First-principles data

1. Co in #194, step running along [-12-10] that results from misorientation towards (0001) on the (10-11) surface, vicinal surface: (30-34), unreconstructed, step height: one layer, terrace width: 14.5 Å, terrace termination: short d<sub>12</sub>, edge termination: 2nd lowest PBEsol energy, min. CN: 7 (Co): RPBE on rescaled PBEsol geometries (remark: such dipoles came out smaller than the few measured ones) step dipole moment per period (positive if it lowers the work function) 0.097 D